First-principles data

- hydroxylated α-cristobalite SiO2(101) with 4.9 single silanols per nm², etch step (*O)2SiF2 + HCl(g) + H2O(g) → (*O)SiClF2 + *OH + H2O(g) (HCl breaking the Si-O back bond, with H2O as the proton's relay; once the site has reacted with 1 HF), 1.63 nm² cell: r2SCAN+rVV10 d_Si-Cl (new bond, product) 2.02 Å, d_O-H (new bond, product) 0.96 Å
- Si(100)-(2×1), with one H on each dimer atom, reaction Si-H* + PCl3 → Si-Cl* + PHCl2, 1.18 nm² cell: r2SCAN+rVV10 final-state (FS) bond length of the new Si–Cl bond 2.08 Å